Simulation summary

With rev-vdW-DF2//r²SCAN+rVV10, we obtain for the reaction [C6H4FN]H* + Ru(EtCp)2 → [C6H4FN]Ru(EtCp)* + EtCpH (Ru(EtCp)2 = bis(ethylcyclopentadienyl)ruthenium) at a full inhibitor layer of FC6H4NH2 (bound by FC6H4NH2 → C6H5NF* + ½ H2; 2.5 per nm²), less one molecule per cell, on bare (0001) face of ruthenium (1.57 nm² surface unit cell) (remark: not checked against measurements) an apparent activation energy relative to the separated reactants of 1.90 eV, a surface reaction barrier starting from the adsorbed state of 2.77 eV, an energy of the adsorbed products relative to the separated reactants of 1.27 eV and a ΔE$_{rxn}$ (separated reactants → separated products) of 0.74 eV. With rev-vdW-DF2//r²SCAN+rVV10, we obtain for the reaction [C4H9S]* + ZrCp(NMe2)3 → NMe2* + [C4H9S]Zr(C5H5)(NMe2)2 (ZrCp(NMe2)3 = (cyclopentadienyl)tris(dimethylamido)zirconium) at a full inhibitor layer of butanethiol (bound by BuSH + OH* → C4H9S* + H2O; 3.3 per nm²) on a-HfO$_{2}$ slab with 6.7 surface OH per nm² (1.19 nm² surface unit cell) (remark: not checked against measurements; from a constrained structure, not a true saddle; one patch of a glass that a learned potential made) an apparent activation energy relative to the separated reactants of 0.67 eV and a surface reaction barrier starting from the adsorbed state of 1.35 eV.